Calculated properties

Within ωB97M-V/SMD//B3LYP-D4 with no outer waters, [Ce(C6H5O7)(H2O)6] (solvent: water) (capped square antiprismatic, doublet, ligand bound by 1 alcohol OH and 2 carboxyl O, protonated at coordinated alcohol O; ligand, in any protonation state: citrate) is found to have a minimum WBI of the Ce–O bonds to the ligand's carboxyl donor atoms of 0.35, a Ce–O(ligand carboxyl) Wiberg bond order (max.) of 0.43, a Wiberg bond order from Ce to the ligand's alcohol OH of 0.34, a lowest Ce–O(H2O) WBI of 0.26 and a largest Ce–water Wiberg bond order of 0.28.